{"compound": "unsupported (112) nanosheet comprising 8 cationic layers of t-HfO2 (P42/nmc)", "system": "Miller indices referred to a 3.6 × 3.6 × 5.2 Å cell, 1 HF adsorbed per 36 Å² surface cell on each side", "method": "r²SCAN+rVV10", "remark": "not checked against measurements; it may have no barrier to the lower form; only metastable", "relative change in interlayer spacing from the bulk value for cation layers 2 and 3 (layer 1 at the surface, mean of the two faces) [%]": 4.4, "relative change in interlayer spacing from the bulk value for cation layers 3 and 4 (layer 1 at the surface, mean of the two faces) [%]": 0.0, "relative change in interlayer spacing from the bulk value for cation layers 4 and 5 (layer 1 at the surface, mean of the two faces) [%]": 1.0}